Calculated properties

Crystal; Space group; Case; Theory; Remark; Result
cadmium(II) sulfide; P6₃mc; wurtzite-type, stretched along [21̄1̄0] with transverse and shear stresses relaxed to zero; r²SCAN; -; "distance between the Cd-S neighbours that the load stretches most (at 0% tensile strain) 2.543 Å; distance between the Cd-S neighbours that the load stretches most (at 1% tensile strain) 2.547 Å; distance between the Cd-S neighbours that the load stretches most (at 2.5% tensile strain) 2.553 Å; distance between the Cd-S neighbours that the load stretches most (at 5% tensile strain) 2.564 Å; distance between the Cd-S neighbours that the load stretches most (at 7.5% tensile strain) 2.578 Å; distance between the Cd-S neighbours that the load stretches most (at 10% tensile strain) 2.594 Å"
SiH₂Cl₂(ads) on bare α-phase Al₂O₃(11̄02); -; molecular adsorbate, areal density 0.82 nm⁻²; r²SCAN+rVV10; -; "net Bader charge on the adsorbate -0.03 e; vacuum level shift on adsorption 0.32 eV"
Zn_i in amorphous Y₂O₃; -; defect charge +2, E_F at mid-gap, mean over cells (lowest-energy site in each); HSE06 on r²SCAN geometries; "not checked against measurements; a learned potential made the glass; the glass settled further in some cells"; solution energy (against a free Zn atom) -2.51 eV
amorphous indium gallium zinc oxide with an atomic ratio of In:Ga:Zn = 10:1:1; -; "O atom (bonded to 3 In and 1 Zn; 3.96 Å from the defect) at an O vacancy with one H 2.1 Å away (charge -1; as H on metal; the missing O was bonded to 3 In and 1 Zn; the metals nearest to the vacant site are In at 1.6 Å, In at 1.8 Å, Zn at 2.4 Å, In at 2.8 Å and In at 3.5 Å)"; HSE06 on r²SCAN geometries; "such values missed their lab check; a learned potential made the glass; it may ionize in a larger cell; metals trap two of the electrons, and in HSE06 such forms are almost never as stable as charge +1; the sign means little, as η is near 1"; quadrupole coupling C_Q of ¹⁷O -1.60 MHz
the aqueous cleavage of the Si-H bond of SiH2(OH)-H by water; -; 3 further explicit waters, in pure water, associative path; ωB97M-V/C-PCM//B3LYP-D4; this method missed its lab check; "Gibbs energy barrier at 25 °C (largest rise from the reactants or any minimum reached first) 110.3 kJ/mol; log10 of the Eyring rate per bond in s⁻¹ (25 °C, in pure water) -6.5"
the gas-phase protolysis RuCl3F + HF → RuCl2F2 + HCl; -; -; ωB97X-D3(BJ); a ground state's spin is unsure; "Ru-Cl distance (reacting bond in the first reactant) 2.17 Å; Ru-Cl Mayer bond order (reacting bond in the first reactant) 1.12; Hirshfeld charge on the Ru in the first reactant 0.61 e"
(2×2)-O/Ir(111), 0.25 ML in fcc hollow sites; -; band of the antisymmetric C-H stretch of CH3 bonded to C (2 modes per cell) at the reacting site after the step Ru(EtCp)2 → C14H17Ru* + H* (Ru(EtCp)2 dissociates at a C-H bond of an ethyl's CH3), 1.0 nm² surface cell; r²SCAN+rVV10; the product may have lower forms; "mean length of the stretching bonds 1.094 Å; Cartesian force constant between the bond's two atoms (along the bond) 29.8 eV/Å²"
amorphous indium gallium zinc oxide with an atomic ratio of In:Ga:Zn = 5:1:6; -; O atom (bonded to 2 In and 2 Zn at 1.98 to 2.25 Å), melt-quench model no. 7, without defects; r²SCAN with semicore states; "such values missed their lab check; a learned potential made the glass"; quadrupole coupling C_Q of ¹⁷O -1.40 MHz
(0001) face of beta-Si₃N₄ bearing 6.0 NH₂ and 6.0 NH species per square nanometre; -; "C atom (in a molecule with no bond to the surface; bonded to 3 H and C; one of 4 alike) of intact adsorbed SiH2(NEt2)2, surface coverage 0.67 nm⁻²"; PBEsol ΔSCF on r²SCAN+rVV10 geometries; not checked against measurements; core-level C 1s binding-energy shift (relative to C bonded to 3 H and C in gaseous SiH2(NEt2)2) -0.99 eV
Si dangling bond (backed by three O) with added Br near the interface of SiO2 on Si0.75Ge0.25(110) strained to Si; -; 4.3 Å from interface 2 on the amorphous SiO₂ side; HSE06; "one site in one model; the site was built around H, so may be tight; a lower structure may be missing; not checked against measurements"; "passivation reaction energy (negative if exothermic) exchanging atoms with Br2 molecules (Fermi level at mid-gap of Si0.75Ge0.25) -2.50 eV; passivation reaction energy (negative if exothermic) from HBr, releasing 1/2 H2 (Fermi level at mid-gap of Si0.75Ge0.25) -1.96 eV"
Si vacancy near the Al₂O₃/Si(001) interface; -; 1.8 Å into the Si from interface 2, the lower (001) face of Si against Al2O3, at a site bonded to 4 Si; HSE06; "one site in one model; one charge is only metastable; the defect moves or rebonds away from this site; includes a wider rearrangement of the stack; not converged with the cell's size; this method missed its lab check"; "transition level above valence band of Si (+2/0) -0.17 eV; transition level below conduction band of Si (+2/0) 1.30 eV; transition level above valence band of amorphous Al2O3 (+2/0) 3.25 eV; transition level below conduction band of amorphous Al2O3 (+2/0) 2.19 eV"
interstitial Zn near a-SiO₂ on a-InGaZnO₄, model 2; -; d = 0.7 Å from interface 1 into a-SiO₂, bonding: 4 O (q = +2), 4 O (q = 0); HSE06; "one site in one model; includes a wider rearrangement of the stack; not converged with the cell's size; this method missed its lab check"; "transition level above valence band of amorphous InGaZnO4 (+2/0) 2.36 eV; transition level below conduction band of amorphous InGaZnO4 (+2/0) 0.26 eV; transition level above valence band of amorphous SiO2 (+2/0) 3.80 eV; transition level below conduction band of amorphous SiO2 (+2/0) 3.68 eV"